Relaxed structures from a DFT study of these cases:
- a 2-atom Zn cluster on bare TiN(100)
- a single Zn adatom on bare TiN(100)
- a 3-atom Zn cluster on bare TiN(100)
- a 4-atom Zn cluster on bare TiN(100)
- a 5-atom Zn cluster on bare TiN(100)
- a 6-atom Zn cluster on bare TiN(100)

They can include metastable forms and reference structures, such as a clean host or a free molecule. Learned potentials proposed many of the starting structures, and made any amorphous part.

A slab (N52Ti52Zn4), relaxed in RPBE with the first 52 atoms held:
108
Lattice="10.77 0 0 0 10.77 0 0 0 24.9" pbc="T T F"
N 0 0 2
Ti 2.071 0.414 2
N 4.142 0.828 2
Ti 6.214 1.243 2
N 8.285 1.657 2
Ti 10.356 2.071 2
N 1.657 2.485 2
Ti 3.728 2.9 2
N 5.799 3.314 2
Ti 7.87 3.728 2
N 9.942 4.142 2
Ti 1.243 4.556 2
N 3.314 4.971 2
Ti 5.385 5.385 2
N 7.456 5.799 2
Ti 9.527 6.214 2
N 0.828 6.628 2
Ti 2.9 7.042 2
N 4.971 7.456 2
Ti 7.042 7.87 2
N 9.113 8.285 2
Ti 0.414 8.699 2
N 2.485 9.113 2
Ti 4.556 9.527 2
N 6.628 9.942 2
Ti 8.699 10.356 2
Ti 0 0 4.112
N 2.071 0.414 4.112
Ti 4.142 0.828 4.112
N 6.214 1.243 4.112
Ti 8.285 1.657 4.112
N 10.356 2.071 4.112
Ti 1.657 2.485 4.112
N 3.728 2.9 4.112
Ti 5.799 3.314 4.112
N 7.87 3.728 4.112
Ti 9.942 4.142 4.112
N 1.243 4.556 4.112
Ti 3.314 4.971 4.112
N 5.385 5.385 4.112
Ti 7.456 5.799 4.112
N 9.527 6.214 4.112
Ti 0.828 6.628 4.112
N 2.9 7.042 4.112
Ti 4.971 7.456 4.112
N 7.042 7.87 4.112
Ti 9.113 8.285 4.112
N 0.414 8.699 4.112
Ti 2.485 9.113 4.112
N 4.556 9.527 4.112
Ti 6.628 9.942 4.112
N 8.699 10.356 4.112
N 0 0 6.26
Ti 2.065 0.411 6.287
N 4.141 0.829 6.282
Ti 6.217 1.246 6.267
N 8.284 1.659 6.295
Ti 10.355 2.078 6.294
N 1.658 2.488 6.297
Ti 3.723 2.903 6.271
N 5.799 3.315 6.277
Ti 7.875 3.73 6.276
N 9.943 4.142 6.308
Ti 1.236 4.562 6.275
N 3.312 4.972 6.28
Ti 5.385 5.385 6.272
N 7.458 5.798 6.28
Ti 9.534 6.208 6.275
N 0.827 6.628 6.308
Ti 2.895 7.04 6.276
N 4.971 7.455 6.276
Ti 7.047 7.867 6.271
N 9.112 8.282 6.297
Ti 0.415 8.692 6.294
N 2.487 9.111 6.295
Ti 4.553 9.524 6.267
N 6.629 9.941 6.282
Ti 8.705 10.359 6.287
Ti 0 0 8.294
Ti 4.15 0.83 8.307
Ti 5.795 3.317 8.303
Ti 3.316 4.975 8.309
Ti 7.454 5.795 8.309
Ti 4.976 7.453 8.303
Ti 6.62 9.94 8.307
Ti 8.267 1.671 8.359
N 10.362 2.057 8.409
Ti 1.671 2.505 8.355
Ti 9.941 4.147 8.382
Ti 0.829 6.623 8.382
Ti 9.099 8.265 8.355
N 0.408 8.713 8.409
Ti 2.503 9.099 8.359
N 2.085 0.416 8.451
N 6.208 1.245 8.476
N 3.733 2.902 8.475
N 7.854 3.733 8.455
N 1.254 4.563 8.475
N 5.385 5.385 8.476
N 9.516 6.207 8.476
N 2.916 7.037 8.455
N 7.037 7.868 8.475
N 4.562 9.525 8.476
N 8.685 10.354 8.451
Zn 10.165 2.327 10.827
Zn 0.604 8.443 10.827
Zn 1.354 0.375 10.885
Zn 9.415 10.395 10.884

A slab (N52Ti52Zn4), relaxed in PBEsol with the first 52 atoms held:
108
Lattice="10.77 0 0 0 10.77 0 0 0 24.9" pbc="T T F"
N 0 0 2
Ti 2.071 0.414 2
N 4.142 0.828 2
Ti 6.214 1.243 2
N 8.285 1.657 2
Ti 10.356 2.071 2
N 1.657 2.485 2
Ti 3.728 2.9 2
N 5.799 3.314 2
Ti 7.87 3.728 2
N 9.942 4.142 2
Ti 1.243 4.556 2
N 3.314 4.971 2
Ti 5.385 5.385 2
N 7.456 5.799 2
Ti 9.527 6.214 2
N 0.828 6.628 2
Ti 2.9 7.042 2
N 4.971 7.456 2
Ti 7.042 7.87 2
N 9.113 8.285 2
Ti 0.414 8.699 2
N 2.485 9.113 2
Ti 4.556 9.527 2
N 6.628 9.942 2
Ti 8.699 10.356 2
Ti 0 0 4.112
N 2.071 0.414 4.112
Ti 4.142 0.828 4.112
N 6.214 1.243 4.112
Ti 8.285 1.657 4.112
N 10.356 2.071 4.112
Ti 1.657 2.485 4.112
N 3.728 2.9 4.112
Ti 5.799 3.314 4.112
N 7.87 3.728 4.112
Ti 9.942 4.142 4.112
N 1.243 4.556 4.112
Ti 3.314 4.971 4.112
N 5.385 5.385 4.112
Ti 7.456 5.799 4.112
N 9.527 6.214 4.112
Ti 0.828 6.628 4.112
N 2.9 7.042 4.112
Ti 4.971 7.456 4.112
N 7.042 7.87 4.112
Ti 9.113 8.285 4.112
N 0.414 8.699 4.112
Ti 2.485 9.113 4.112
N 4.556 9.527 4.112
Ti 6.628 9.942 4.112
N 8.699 10.356 4.112
N 0 0 6.175
Ti 2.068 0.414 6.229
N 4.145 0.828 6.239
Ti 6.222 1.246 6.199
N 8.284 1.659 6.238
Ti 10.355 2.07 6.229
N 1.659 2.486 6.238
Ti 3.722 2.899 6.206
N 5.798 3.314 6.219
Ti 7.872 3.723 6.206
N 9.942 4.146 6.242
Ti 1.245 4.549 6.199
N 3.314 4.973 6.219
Ti 5.385 5.385 6.204
N 7.456 5.798 6.219
Ti 9.525 6.221 6.199
N 0.828 6.625 6.242
Ti 2.899 7.047 6.206
N 4.972 7.455 6.219
Ti 7.048 7.871 6.206
N 9.111 8.284 6.238
Ti 0.415 8.7 6.228
N 2.486 9.111 6.238
Ti 4.548 9.524 6.199
N 6.625 9.942 6.239
Ti 8.702 10.355 6.229
Ti 0 0 8.142
Ti 4.166 0.835 8.224
Ti 5.792 3.32 8.202
Ti 9.935 4.167 8.231
Ti 3.319 4.978 8.203
Ti 7.451 5.793 8.203
Ti 0.836 6.604 8.231
Ti 4.977 7.45 8.202
Ti 6.604 9.934 8.224
N 2.083 0.416 8.316
Ti 8.253 1.678 8.273
N 10.355 2.078 8.307
Ti 1.679 2.516 8.273
Ti 9.092 8.254 8.273
N 0.415 8.692 8.307
Ti 2.517 9.092 8.273
N 8.687 10.354 8.316
N 6.204 1.249 8.358
N 3.736 2.91 8.353
N 7.859 3.736 8.351
N 1.25 4.566 8.358
N 5.385 5.385 8.352
N 9.521 6.204 8.358
N 2.911 7.034 8.351
N 7.034 7.86 8.353
N 4.566 9.521 8.358
Zn 1.689 0.35 10.382
Zn 10.405 1.761 10.375
Zn 0.364 9.009 10.375
Zn 9.081 10.42 10.382

A slab (N52Ti52Zn4), relaxed in RPBE with the first 52 atoms held:
108
Lattice="10.77 0 0 0 10.77 0 0 0 24.9" pbc="T T F"
N 0 0 2
Ti 2.071 0.414 2
N 4.142 0.828 2
Ti 6.214 1.243 2
N 8.285 1.657 2
Ti 10.356 2.071 2
N 1.657 2.485 2
Ti 3.728 2.9 2
N 5.799 3.314 2
Ti 7.87 3.728 2
N 9.942 4.142 2
Ti 1.243 4.556 2
N 3.314 4.971 2
Ti 5.385 5.385 2
N 7.456 5.799 2
Ti 9.527 6.214 2
N 0.828 6.628 2
Ti 2.9 7.042 2
N 4.971 7.456 2
Ti 7.042 7.87 2
N 9.113 8.285 2
Ti 0.414 8.699 2
N 2.485 9.113 2
Ti 4.556 9.527 2
N 6.628 9.942 2
Ti 8.699 10.356 2
Ti 0 0 4.112
N 2.071 0.414 4.112
Ti 4.142 0.828 4.112
N 6.214 1.243 4.112
Ti 8.285 1.657 4.112
N 10.356 2.071 4.112
Ti 1.657 2.485 4.112
N 3.728 2.9 4.112
Ti 5.799 3.314 4.112
N 7.87 3.728 4.112
Ti 9.942 4.142 4.112
N 1.243 4.556 4.112
Ti 3.314 4.971 4.112
N 5.385 5.385 4.112
Ti 7.456 5.799 4.112
N 9.527 6.214 4.112
Ti 0.828 6.628 4.112
N 2.9 7.042 4.112
Ti 4.971 7.456 4.112
N 7.042 7.87 4.112
Ti 9.113 8.285 4.112
N 0.414 8.699 4.112
Ti 2.485 9.113 4.112
N 4.556 9.527 4.112
Ti 6.628 9.942 4.112
N 8.699 10.356 4.112
N 0 -0.001 6.279
Ti 2.072 0.415 6.269
N 4.143 0.83 6.277
Ti 6.215 1.243 6.275
N 8.285 1.657 6.279
Ti 10.355 2.076 6.275
N 1.657 2.487 6.286
Ti 3.726 2.904 6.276
N 5.799 3.315 6.279
Ti 7.873 3.73 6.277
N 9.941 4.142 6.291
Ti 1.239 4.566 6.292
N 3.313 4.971 6.295
Ti 5.381 5.386 6.269
N 7.457 5.8 6.285
Ti 9.536 6.213 6.291
N 0.828 6.627 6.288
Ti 2.894 7.038 6.282
N 4.97 7.456 6.279
Ti 7.047 7.871 6.274
N 9.114 8.284 6.296
Ti 0.414 8.691 6.282
N 2.487 9.114 6.276
Ti 4.558 9.528 6.272
N 6.629 9.941 6.28
Ti 8.7 10.354 6.273
Ti 0.002 -0.001 8.304
Ti 4.144 0.831 8.303
Ti 8.284 1.655 8.306
Ti 1.659 2.48 8.314
Ti 5.799 3.313 8.306
Ti 3.323 4.97 8.343
Ti 7.448 5.801 8.314
Ti 4.972 7.459 8.305
Ti 9.11 8.292 8.343
Ti 2.487 9.116 8.302
Ti 6.628 9.941 8.308
Ti 9.94 4.144 8.355
N 1.241 4.543 8.438
N 9.515 6.207 8.435
Ti 0.833 6.635 8.36
N 2.073 0.416 8.478
N 6.213 1.243 8.481
N 10.355 2.06 8.464
N 3.732 2.894 8.473
N 7.859 3.723 8.464
N 5.386 5.386 8.483
N 2.91 7.058 8.462
N 7.037 7.874 8.473
N 0.425 8.715 8.464
N 4.56 9.53 8.477
N 8.699 10.358 8.482
Zn 1.622 5.27 11.045
Zn 10.066 6.872 11.072
Zn 9.941 4.192 11.546
Zn 0.286 5.785 13.473

A slab (N52Ti52Zn4), relaxed in PBEsol with the first 52 atoms held:
108
Lattice="10.77 0 0 0 10.77 0 0 0 24.9" pbc="T T F"
N 0 0 2
Ti 2.071 0.414 2
N 4.142 0.828 2
Ti 6.214 1.243 2
N 8.285 1.657 2
Ti 10.356 2.071 2
N 1.657 2.485 2
Ti 3.728 2.9 2
N 5.799 3.314 2
Ti 7.87 3.728 2
N 9.942 4.142 2
Ti 1.243 4.556 2
N 3.314 4.971 2
Ti 5.385 5.385 2
N 7.456 5.799 2
Ti 9.527 6.214 2
N 0.828 6.628 2
Ti 2.9 7.042 2
N 4.971 7.456 2
Ti 7.042 7.87 2
N 9.113 8.285 2
Ti 0.414 8.699 2
N 2.485 9.113 2
Ti 4.556 9.527 2
N 6.628 9.942 2
Ti 8.699 10.356 2
Ti 0 0 4.112
N 2.071 0.414 4.112
Ti 4.142 0.828 4.112
N 6.214 1.243 4.112
Ti 8.285 1.657 4.112
N 10.356 2.071 4.112
Ti 1.657 2.485 4.112
N 3.728 2.9 4.112
Ti 5.799 3.314 4.112
N 7.87 3.728 4.112
Ti 9.942 4.142 4.112
N 1.243 4.556 4.112
Ti 3.314 4.971 4.112
N 5.385 5.385 4.112
Ti 7.456 5.799 4.112
N 9.527 6.214 4.112
Ti 0.828 6.628 4.112
N 2.9 7.042 4.112
Ti 4.971 7.456 4.112
N 7.042 7.87 4.112
Ti 9.113 8.285 4.112
N 0.414 8.699 4.112
Ti 2.485 9.113 4.112
N 4.556 9.527 4.112
Ti 6.628 9.942 4.112
N 8.699 10.356 4.112
N 0 0 6.221
Ti 2.073 0.416 6.201
N 4.142 0.83 6.217
Ti 6.214 1.241 6.204
N 8.285 1.658 6.224
Ti 10.355 2.088 6.213
N 1.657 2.486 6.235
Ti 3.722 2.904 6.206
N 5.801 3.315 6.221
Ti 7.884 3.736 6.215
N 9.941 4.143 6.223
Ti 1.229 4.565 6.242
N 3.312 4.97 6.237
Ti 5.384 5.386 6.199
N 7.457 5.801 6.234
Ti 9.539 6.204 6.241
N 0.829 6.627 6.226
Ti 2.892 7.035 6.213
N 4.97 7.456 6.22
Ti 7.048 7.87 6.208
N 9.114 8.284 6.238
Ti 0.413 8.686 6.21
N 2.486 9.113 6.218
Ti 4.558 9.528 6.203
N 6.629 9.941 6.219
Ti 8.699 10.354 6.2
Ti 4.147 0.832 8.198
Ti 8.283 1.649 8.207
Ti 1.662 2.461 8.23
Ti 5.804 3.309 8.2
Ti 3.346 4.968 8.239
Ti 7.428 5.801 8.229
Ti 4.966 7.464 8.2
Ti 9.104 8.31 8.241
Ti 2.489 9.123 8.198
Ti 6.624 9.941 8.201
Ti 0.002 10.769 8.199
N 10.356 2.046 8.335
N 3.737 2.891 8.344
N 7.847 3.717 8.336
Ti 9.923 4.12 8.291
N 1.249 4.543 8.302
N 9.512 6.213 8.301
Ti 0.85 6.657 8.264
N 2.912 7.06 8.345
N 7.032 7.88 8.345
N 0.425 8.716 8.345
N 2.075 0.415 8.36
N 6.211 1.242 8.357
N 5.384 5.386 8.369
N 4.56 9.53 8.354
N 8.698 10.356 8.363
Zn 1.231 4.802 10.435
Zn 9.768 6.33 10.445
Zn 9.717 3.866 11.124
Zn 0.052 5.443 12.648

A slab (N52Ti52Zn5), relaxed in r2SCAN+rVV10 with the first 52 atoms held:
109
Lattice="10.77 0 0 0 10.77 0 0 0 24.9" pbc="T T F"
N 0 0 2
Ti 2.071 0.414 2
N 4.142 0.828 2
Ti 6.214 1.243 2
N 8.285 1.657 2
Ti 10.356 2.071 2
N 1.657 2.485 2
Ti 3.728 2.9 2
N 5.799 3.314 2
Ti 7.87 3.728 2
N 9.942 4.142 2
Ti 1.243 4.556 2
N 3.314 4.971 2
Ti 5.385 5.385 2
N 7.456 5.799 2
Ti 9.527 6.214 2
N 0.828 6.628 2
Ti 2.9 7.042 2
N 4.971 7.456 2
Ti 7.042 7.87 2
N 9.113 8.285 2
Ti 0.414 8.699 2
N 2.485 9.113 2
Ti 4.556 9.527 2
N 6.628 9.942 2
Ti 8.699 10.356 2
Ti 0 0 4.112
N 2.071 0.414 4.112
Ti 4.142 0.828 4.112
N 6.214 1.243 4.112
Ti 8.285 1.657 4.112
N 10.356 2.071 4.112
Ti 1.657 2.485 4.112
N 3.728 2.9 4.112
Ti 5.799 3.314 4.112
N 7.87 3.728 4.112
Ti 9.942 4.142 4.112
N 1.243 4.556 4.112
Ti 3.314 4.971 4.112
N 5.385 5.385 4.112
Ti 7.456 5.799 4.112
N 9.527 6.214 4.112
Ti 0.828 6.628 4.112
N 2.9 7.042 4.112
Ti 4.971 7.456 4.112
N 7.042 7.87 4.112
Ti 9.113 8.285 4.112
N 0.414 8.699 4.112
Ti 2.485 9.113 4.112
N 4.556 9.527 4.112
Ti 6.628 9.942 4.112
N 8.699 10.356 4.112
Ti 2.07 0.41 6.234
N 4.139 0.829 6.243
Ti 6.21 1.241 6.222
N 8.285 1.654 6.242
Ti 10.359 2.079 6.23
Ti 3.72 2.905 6.235
N 5.798 3.313 6.241
Ti 7.873 3.732 6.221
N 9.94 4.141 6.248
Ti 1.245 4.55 6.236
N 3.315 4.97 6.247
Ti 5.38 5.388 6.218
Ti 9.525 6.216 6.243
N 0.83 6.625 6.22
Ti 2.9 7.048 6.241
Ti 7.053 7.872 6.226
Ti 4.546 9.523 6.231
N 6.627 9.942 6.242
Ti 8.706 10.348 6.231
N 0.001 0.002 6.269
N 1.656 2.484 6.264
N 7.454 5.801 6.26
N 4.974 7.459 6.261
N 9.116 8.284 6.261
Ti 0.414 8.699 6.252
N 2.484 9.114 6.262
Ti 4.142 0.834 8.244
Ti 8.279 1.648 8.24
Ti 5.804 3.31 8.238
Ti 0.841 6.565 8.225
Ti 6.622 9.943 8.241
Ti 10.768 0.029 8.284
Ti 1.658 2.495 8.294
Ti 9.904 4.12 8.299
N 1.244 4.551 8.345
Ti 3.354 4.969 8.3
Ti 7.433 5.799 8.282
N 9.53 6.203 8.303
N 2.902 7.032 8.303
Ti 4.993 7.467 8.284
Ti 9.101 8.308 8.322
N 0.414 8.7 8.325
Ti 2.49 9.135 8.325
N 2.076 0.42 8.391
N 6.213 1.244 8.385
N 10.344 2.059 8.394
N 3.743 2.892 8.385
N 7.855 3.717 8.36
N 5.402 5.383 8.368
N 7.03 7.881 8.381
N 4.566 9.544 8.373
N 8.69 10.361 8.386
Zn 9.624 6.335 10.425
Zn 2.764 7.123 10.428
Zn 0.502 8.258 10.455
Zn 0.09 4.212 10.962
Zn 2.433 4.69 10.956

A slab (N52Ti52Zn5), relaxed in r2SCAN+rVV10 with the first 52 atoms held:
109
Lattice="10.77 0 0 0 10.77 0 0 0 24.9" pbc="T T F"
N 0 0 2
Ti 2.071 0.414 2
N 4.142 0.828 2
Ti 6.214 1.243 2
N 8.285 1.657 2
Ti 10.356 2.071 2
N 1.657 2.485 2
Ti 3.728 2.9 2
N 5.799 3.314 2
Ti 7.87 3.728 2
N 9.942 4.142 2
Ti 1.243 4.556 2
N 3.314 4.971 2
Ti 5.385 5.385 2
N 7.456 5.799 2
Ti 9.527 6.214 2
N 0.828 6.628 2
Ti 2.9 7.042 2
N 4.971 7.456 2
Ti 7.042 7.87 2
N 9.113 8.285 2
Ti 0.414 8.699 2
N 2.485 9.113 2
Ti 4.556 9.527 2
N 6.628 9.942 2
Ti 8.699 10.356 2
Ti 0 0 4.112
N 2.071 0.414 4.112
Ti 4.142 0.828 4.112
N 6.214 1.243 4.112
Ti 8.285 1.657 4.112
N 10.356 2.071 4.112
Ti 1.657 2.485 4.112
N 3.728 2.9 4.112
Ti 5.799 3.314 4.112
N 7.87 3.728 4.112
Ti 9.942 4.142 4.112
N 1.243 4.556 4.112
Ti 3.314 4.971 4.112
N 5.385 5.385 4.112
Ti 7.456 5.799 4.112
N 9.527 6.214 4.112
Ti 0.828 6.628 4.112
N 2.9 7.042 4.112
Ti 4.971 7.456 4.112
N 7.042 7.87 4.112
Ti 9.113 8.285 4.112
N 0.414 8.699 4.112
Ti 2.485 9.113 4.112
N 4.556 9.527 4.112
Ti 6.628 9.942 4.112
N 8.699 10.356 4.112
Ti 2.073 0.423 6.231
Ti 6.206 1.246 6.229
N 8.285 1.657 6.24
Ti 10.361 2.076 6.223
N 1.655 2.485 6.246
Ti 3.724 2.892 6.238
N 5.8 3.313 6.249
Ti 7.869 3.733 6.216
Ti 1.24 4.557 6.245
N 3.316 4.967 6.22
Ti 5.388 5.395 6.24
Ti 9.536 6.215 6.228
Ti 2.899 7.042 6.248
Ti 7.033 7.865 6.232
N 9.112 8.284 6.242
Ti 0.42 8.69 6.229
Ti 4.555 9.522 6.232
N 6.625 9.942 6.242
Ti 8.696 10.354 6.222
N -0.001 10.767 6.24
N 4.141 0.826 6.262
N 9.939 4.144 6.262
N 7.46 5.801 6.26
N 0.831 6.627 6.262
N 4.97 7.457 6.258
N 2.486 9.115 6.266
Ti 8.291 1.654 8.237
Ti 3.339 4.917 8.224
Ti 9.108 8.286 8.241
Ti 6.63 9.949 8.243
Ti 10.764 10.761 8.239
Ti 4.146 0.832 8.293
Ti 1.616 2.464 8.307
N 3.737 2.897 8.349
Ti 5.835 3.304 8.283
Ti 9.918 4.143 8.285
N 1.246 4.55 8.299
N 5.386 5.372 8.313
Ti 7.475 5.808 8.289
Ti 0.817 6.645 8.321
N 2.901 7.044 8.325
Ti 4.974 7.487 8.322
Ti 2.479 9.139 8.28
N 2.056 0.399 8.388
N 6.225 1.237 8.385
N 10.341 2.059 8.366
N 7.886 3.725 8.368
N 9.517 6.223 8.385
N 7.053 7.891 8.368
N 0.406 8.703 8.385
N 4.561 9.535 8.393
N 8.698 10.357 8.385
Zn 1.412 4.612 10.42
Zn 5.336 5.627 10.458
Zn 2.987 6.594 10.461
Zn 2.84 2.538 10.798
Zn 5.112 3.249 11.098

A slab (N52Ti52Zn5), relaxed in r2SCAN+rVV10 with the first 52 atoms held:
109
Lattice="10.77 0 0 0 10.77 0 0 0 24.9" pbc="T T F"
N 0 0 2
Ti 2.071 0.414 2
N 4.142 0.828 2
Ti 6.214 1.243 2
N 8.285 1.657 2
Ti 10.356 2.071 2
N 1.657 2.485 2
Ti 3.728 2.9 2
N 5.799 3.314 2
Ti 7.87 3.728 2
N 9.942 4.142 2
Ti 1.243 4.556 2
N 3.314 4.971 2
Ti 5.385 5.385 2
N 7.456 5.799 2
Ti 9.527 6.214 2
N 0.828 6.628 2
Ti 2.9 7.042 2
N 4.971 7.456 2
Ti 7.042 7.87 2
N 9.113 8.285 2
Ti 0.414 8.699 2
N 2.485 9.113 2
Ti 4.556 9.527 2
N 6.628 9.942 2
Ti 8.699 10.356 2
Ti 0 0 4.112
N 2.071 0.414 4.112
Ti 4.142 0.828 4.112
N 6.214 1.243 4.112
Ti 8.285 1.657 4.112
N 10.356 2.071 4.112
Ti 1.657 2.485 4.112
N 3.728 2.9 4.112
Ti 5.799 3.314 4.112
N 7.87 3.728 4.112
Ti 9.942 4.142 4.112
N 1.243 4.556 4.112
Ti 3.314 4.971 4.112
N 5.385 5.385 4.112
Ti 7.456 5.799 4.112
N 9.527 6.214 4.112
Ti 0.828 6.628 4.112
N 2.9 7.042 4.112
Ti 4.971 7.456 4.112
N 7.042 7.87 4.112
Ti 9.113 8.285 4.112
N 0.414 8.699 4.112
Ti 2.485 9.113 4.112
N 4.556 9.527 4.112
Ti 6.628 9.942 4.112
N 8.699 10.356 4.112
Ti 2.068 0.424 6.219
Ti 6.213 1.251 6.225
N 8.287 1.658 6.24
Ti 10.361 2.077 6.227
Ti 7.865 3.731 6.22
Ti 1.247 4.558 6.245
N 3.314 4.971 6.196
Ti 5.381 5.384 6.245
Ti 9.533 6.211 6.22
Ti 7.037 7.864 6.227
N 9.111 8.283 6.24
Ti 0.415 8.69 6.225
Ti 4.56 9.517 6.219
N 6.628 9.943 6.238
Ti 8.699 10.356 6.224
N 0 10.769 6.238
N 4.141 0.83 6.254
N 1.656 2.486 6.263
Ti 3.725 2.916 6.263
N 5.799 3.313 6.264
N 9.94 4.143 6.269
N 7.458 5.799 6.27
N 0.828 6.629 6.264
Ti 2.903 7.025 6.263
N 4.972 7.456 6.263
N 2.486 9.111 6.254
Ti 4.15 0.804 8.249
Ti 8.293 1.655 8.24
Ti 3.314 4.971 8.221
Ti 9.104 8.287 8.24
Ti 2.478 9.137 8.249
Ti 6.635 9.949 8.236
Ti 10.763 10.762 8.236
Ti 1.629 2.458 8.32
Ti 5.836 3.299 8.319
Ti 9.924 4.139 8.296
N 1.239 4.556 8.292
N 5.388 5.386 8.292
Ti 7.474 5.802 8.297
Ti 0.792 6.642 8.319
Ti 4.999 7.484 8.321
N 2.066 0.406 8.393
N 6.222 1.236 8.387
N 10.346 2.055 8.372
N 3.735 2.869 8.381
N 7.883 3.719 8.382
N 9.514 6.223 8.383
N 2.893 7.072 8.381
N 7.052 7.887 8.372
N 0.405 8.706 8.387
N 4.562 9.535 8.393
N 8.699 10.356 8.384
Zn 3.638 3.421 10.439
Zn 1.387 4.571 10.426
Zn 5.243 5.37 10.424
Zn 2.993 6.52 10.44
Zn 3.318 4.97 12.388

A slab (N52Ti52Zn5), relaxed in r2SCAN+rVV10 with the first 52 atoms held:
109
Lattice="10.77 0 0 0 10.77 0 0 0 24.9" pbc="T T F"
N 0 0 2
Ti 2.071 0.414 2
N 4.142 0.828 2
Ti 6.214 1.243 2
N 8.285 1.657 2
Ti 10.356 2.071 2
N 1.657 2.485 2
Ti 3.728 2.9 2
N 5.799 3.314 2
Ti 7.87 3.728 2
N 9.942 4.142 2
Ti 1.243 4.556 2
N 3.314 4.971 2
Ti 5.385 5.385 2
N 7.456 5.799 2
Ti 9.527 6.214 2
N 0.828 6.628 2
Ti 2.9 7.042 2
N 4.971 7.456 2
Ti 7.042 7.87 2
N 9.113 8.285 2
Ti 0.414 8.699 2
N 2.485 9.113 2
Ti 4.556 9.527 2
N 6.628 9.942 2
Ti 8.699 10.356 2
Ti 0 0 4.112
N 2.071 0.414 4.112
Ti 4.142 0.828 4.112
N 6.214 1.243 4.112
Ti 8.285 1.657 4.112
N 10.356 2.071 4.112
Ti 1.657 2.485 4.112
N 3.728 2.9 4.112
Ti 5.799 3.314 4.112
N 7.87 3.728 4.112
Ti 9.942 4.142 4.112
N 1.243 4.556 4.112
Ti 3.314 4.971 4.112
N 5.385 5.385 4.112
Ti 7.456 5.799 4.112
N 9.527 6.214 4.112
Ti 0.828 6.628 4.112
N 2.9 7.042 4.112
Ti 4.971 7.456 4.112
N 7.042 7.87 4.112
Ti 9.113 8.285 4.112
N 0.414 8.699 4.112
Ti 2.485 9.113 4.112
N 4.556 9.527 4.112
Ti 6.628 9.942 4.112
N 8.699 10.356 4.112
N 0 0.001 6.238
Ti 2.071 0.414 6.225
N 4.142 0.827 6.237
Ti 6.21 1.252 6.219
Ti 10.356 2.08 6.225
N 1.659 2.487 6.24
Ti 3.732 2.906 6.228
Ti 1.239 4.56 6.221
Ti 5.386 5.385 6.244
N 7.456 5.799 6.195
Ti 9.526 6.213 6.244
Ti 2.904 7.038 6.221
Ti 0.41 8.693 6.228
N 2.483 9.112 6.24
Ti 4.557 9.519 6.225
Ti 8.702 10.347 6.22
N 8.284 1.659 6.252
N 5.798 3.314 6.263
Ti 7.867 3.744 6.261
N 9.942 4.141 6.264
N 3.312 4.971 6.27
N 0.83 6.627 6.27
N 4.971 7.457 6.264
Ti 7.045 7.854 6.261
N 9.114 8.284 6.263
N 6.629 9.94 6.252
Ti 0.006 0.007 8.237
Ti 4.136 0.822 8.237
Ti 8.291 1.636 8.247
Ti 1.665 2.484 8.241
Ti 7.456 5.799 8.221
Ti 2.477 9.114 8.241
Ti 6.622 9.963 8.247
Ti 5.774 3.288 8.32
Ti 9.974 4.128 8.318
Ti 3.299 4.969 8.304
N 5.386 5.385 8.284
N 9.526 6.213 8.283
Ti 0.844 6.63 8.304
Ti 4.938 7.471 8.318
Ti 9.139 8.311 8.32
N 2.071 0.414 8.385
N 6.209 1.235 8.393
N 10.364 2.065 8.389
N 3.719 2.882 8.369
N 7.877 3.699 8.384
N 1.257 4.547 8.38
N 2.886 7.052 8.38
N 7.035 7.9 8.384
N 0.423 8.716 8.369
N 4.549 9.533 8.389
N 8.704 10.363 8.393
Zn 5.477 5.391 10.424
Zn 9.437 6.208 10.424
Zn 7.768 4.294 10.465
Zn 7.146 7.304 10.465
Zn 7.453 5.798 12.447
